gas-phase dissociative ionization e⁻ + Ti(allyl)Cl3 → Ti(allyl)Cl2⁺ + Cl + 2 e⁻ by B2GP-PLYP-D3(BJ)//ωB97X-D3(BJ) (remark: not checked against measurements) → thermochemical threshold Eth(0 K) 11.14 eV
4H-CSi in P63mc, Na interstitial, 4H structure, charge state +1, defect density 1e20 cm^-3, orientationally averaged, electron-phonon scattering not included by PBEsol (partly with r²SCAN force constants) + T-matrix and Boltzmann transport (remark: the same calculation in r2SCAN missed its lab check on dopants that give free carriers; the defect's scattering is probably a little low; from a small supercell, whose images affect the defect strongly) → relative lowering of the 300 K lattice thermal conductivity 33 %, Δ(1/κ) at room temperature 1.2 m K/kW
antipolar Pbca phase of Hf0.5Zr0.5O2 with Y and P substituted on 9.38% and 9.38% of the cation sites, respectively, relaxed lattice parameters and positions (zero stress), one Hf13Zr13Y3P3O64 SQS, no configurational averaging by r²SCAN+rVV10 → mean Bader net atomic charge on yttrium 2.26 e, mean Bader net atomic charge on hafnium 2.71 e, mean Bader net atomic charge on zirconium 2.68 e, mean Bader net atomic charge on phosphorus 3.85 e, mean Bader net atomic charge on oxygen -1.38 e
0.25 ML O(fcc)/Ir(111)-(2×2), O atom (in OH; bonded to H, and to Ir of the surface) of reacted acetic acid (split into C2H3O (on Ir and O) and OH (on Ir)), coverage = 0.98/nm2 by r²SCAN ΔSCF on r²SCAN+rVV10 geometries (remark: other products may be lower) → binding energy Eb of the oxygen 1s level with respect to the Fermi energy after calibration to one experimental line 529.54 eV
amorphous SiOCN with 11% H and one added Al atom, cell average, taking the minimum-energy configuration from each cell by HSE06 on r²SCAN geometries (remark: not checked against measurements; the glass is a bond-switching model) → transition level (+3/+1) above Ev 1.07 eV, donor level (+1/0) above Ev 3.49 eV
P6_3mc ZnO with a substitutional Se_O concentration of 5.9×10²⁰ cm⁻³ (1.39% of O sites), without spin-orbit coupling, periodic arrangement of neutral dopant atoms, undoped bulk r2SCAN cell dimensions by r²SCAN (remark: not checked against measurements) → number of mobile carriers per dopant in the bands of the host 0.00
short-circuited capacitor of tetragonal P4mm PbTiO3(001) with Ir-terminated IrAl(001) electrodes, monodomain ferroelectric of 17 cation planes with PbO terminations, CsCl-type IrAl epitaxially strained to it, atomically sharp interfaces, planes counted from the interface with negative bound polarization charge by r²SCAN+rVV10 (remark: not checked against measurements; the electrode is strained by up to 8.3%) → average cation Bader charge in cation layer 1 1.39 e, average cation Bader charge in cation layer 2 2.28 e, average cation Bader charge in cation layer 3 1.42 e, average cation Bader charge in cation layer 4 2.29 e, average cation Bader charge in cation layer 5 1.43 e, average cation Bader charge in cation layer 6 2.29 e
amorphous Ga-Zn-O with Ga:Zn = 5:1, O atom (bonded to 2 Ga and 2 Zn; 3.89 Å from the defect) at an O vacancy holding two H (charge +2; as one H on metal and a hydroxyl; the missing O was bonded to 3 Ga; nearest metals Ga at 1.8 Å, Ga at 1.9 Å, Ga at 2.2 Å, Ga at 3.4 Å and Ga at 3.7 Å) by HSE06 on r²SCAN geometries (remark: such values missed their lab check; a learned potential made the glass) → oxygen-17 quadrupolar coupling C_Q 3.27 MHz